Simulation summary

formula, symmetry, case, functional, remark, result
MgNa2Te4Ti, P2/m, -, PBEsol, -, frequency of the lowest Γ-point optical mode (negative values denote imaginary frequencies) 44.20 cm-1
Freon 31, P2_1, under 2 GPa, rVV10, -, frequency of the lowest Γ-point optical mode (negative values denote imaginary frequencies) 78.57 cm-1
AlHfSe, P4/nmm, -, MACE-MPA-0 (machine-learned potential), -, frequency of the lowest Γ-point optical mode (negative values denote imaginary frequencies) 72.38 cm-1
Heusler AlNbRu2, -, uniaxially strained by +1.5% along [111], HSE06, -, frequency of the lowest Γ-point optical mode (negative values denote imaginary frequencies) 200.7 cm-1
YSc2AlN4, R-3m, +1.6% biaxial strain in the (10-10) plane, PBEsol, -, frequency of the lowest Γ-point optical mode (negative values denote imaginary frequencies) 123.7 cm-1
ordered Ge0.25Si0.75, P2/m, "(010) plane strained biaxially by -1.5%, remaining dimensions unchanged", GFN1-xTB (tight binding), -, frequency of the lowest Γ-point optical mode (negative values denote imaginary frequencies) 62.04 cm-1
AgGaMn2Te4, I-42m, -, PBEsol, not the ground state, frequency of the lowest Γ-point optical mode (negative values denote imaginary frequencies) 35.89 cm-1
Cd4SSe2Te, P3m1, -, r2SCAN, -, frequency of the lowest Γ-point optical mode (negative values denote imaginary frequencies) 24.42 cm-1; direction-averaged lattice contribution to the thermal conductivity at 300 K 4.581 W m-1 K-1; κ_ph(300 K) perpendicular to the c axis 4.837 W m-1 K-1; mean κ_lat of the monoisotopic crystal at T = 300 K 4.654 W m-1 K-1
Al2In3SbSe6, C2/m, -, PBEsol, -, frequency of the lowest Γ-point optical mode (negative values denote imaginary frequencies) 27.10 cm-1
As2Ge2NbZr, P4mm, -, MACE-MPA-0 (machine-learned potential), -, frequency of the lowest Γ-point optical mode (negative values denote imaginary frequencies) 106.3 cm-1
Nb3Pd, Pm-3n, lattice parameters set to V3Pd values, PET-OMAD-S (machine-learned potential), -, frequency of the lowest Γ-point optical mode (negative values denote imaginary frequencies) 153.2 cm-1
dimanganese phosphide, I4/mcm, -, BLYP, -, frequency of the lowest Γ-point optical mode (negative values denote imaginary frequencies) 170.1 cm-1
TiGe, Pnma, -, HSE06, -, frequency of the lowest Γ-point optical mode (negative values denote imaginary frequencies) 101.5 cm-1
Sr2Pt2GaGe, P4mm, -, HSE06, -, frequency of the lowest Γ-point optical mode (negative values denote imaginary frequencies) -37.11 cm-1
MoNi6In, P4/mmm, -, PBEsol, -, frequency of the lowest Γ-point optical mode (negative values denote imaginary frequencies) 117.4 cm-1; e-ph resistivity at 300 K (I ∥ ab) 39.68 μΩ cm; c-axis resistivity due to electron-phonon scattering at 300 K 51.17 μΩ cm; EPC constant λ 0.295; electronic mean free path at T = 300 K 4.169 nm
D022 Pd3V, -, strained +4.5% in shear between [100] and [001], PBEsol, -, frequency of the lowest Γ-point optical mode (negative values denote imaginary frequencies) 139.8 cm-1
Be2MgP2, P-3m1, lattice parameters set to MgBe2As2 values, PBEsol, -, frequency of the lowest Γ-point optical mode (negative values denote imaginary frequencies) 146.0 cm-1
CaF4Tl2, I4/mmm, -, r2SCAN, -, frequency of the lowest Γ-point optical mode (negative values denote imaginary frequencies) -46.55 cm-1; direction-averaged optical dielectric constant 3.031; static refractive index n(0) averaged over directions 1.741; Δn (n_e − n_o) 0.031
AgPd5V2, I4/mmm, -, SevenNet-l3i5 (machine-learned potential), not the ground state, frequency of the lowest Γ-point optical mode (negative values denote imaginary frequencies) -38.60 cm-1
GaN2Ti, R3m, -, PET-OMat-S (machine-learned potential), -, frequency of the lowest Γ-point optical mode (negative values denote imaginary frequencies) 88.98 cm-1
lanthanum disulphide, C2/m, -, HSE06, -, frequency of the lowest Γ-point optical mode (negative values denote imaginary frequencies) 70.91 cm-1
ordered Cd0.6Zn0.4Te, I-4m2, -, PBEsol, -, frequency of the lowest Γ-point optical mode (negative values denote imaginary frequencies) 30.50 cm-1
Fe6GeTl, P4/mmm, -, PBEsol, -, frequency of the lowest Γ-point optical mode (negative values denote imaginary frequencies) 97.85 cm-1
Au2Ir2Ni, R-3m, -, PBEsol, -, frequency of the lowest Γ-point optical mode (negative values denote imaginary frequencies) 50.81 cm-1
MgZr2Rh, P4mm, at 6 GPa, MACE-MPA-0 (machine-learned potential), -, frequency of the lowest Γ-point optical mode (negative values denote imaginary frequencies) 119.8 cm-1
GaI2InSe2, Cm, "(010) plane strained biaxially by +1.5%, remaining dimensions unchanged", LDA, -, frequency of the lowest Γ-point optical mode (negative values denote imaginary frequencies) 22.87 cm-1
Mg3SnS4, P4/mmm, +3.6% shear strain between [100] and [001], r2SCAN, -, frequency of the lowest Γ-point optical mode (negative values denote imaginary frequencies) 65.22 cm-1
Al2HfMgO6, R3, lattice parameters set to MgSc2HfO6 values, r2SCAN, -, frequency of the lowest Γ-point optical mode (negative values denote imaginary frequencies) 79.03 cm-1; direction-averaged optical dielectric constant 3.564; static refractive index n(0) averaged over directions 1.888; Δn (n_e − n_o) -0.027
tetragonal lead(II) titanate, -, uniaxially strained by +2% along [100], r2SCAN, -, frequency of the lowest Γ-point optical mode (negative values denote imaginary frequencies) 95.02 cm-1
BaAuIn, P-6m2, -, PET-MAD-S 1.6 (machine-learned potential), -, frequency of the lowest Γ-point optical mode (negative values denote imaginary frequencies) 63.57 cm-1
HfPdTi, P4/nmm, lattice parameters set to HfTiCu values, PBEsol, -, frequency of the lowest Γ-point optical mode (negative values denote imaginary frequencies) 81.88 cm-1
AlSnTa6, Pm-3, -, PBEsol, -, frequency of the lowest Γ-point optical mode (negative values denote imaginary frequencies) -68.64 cm-1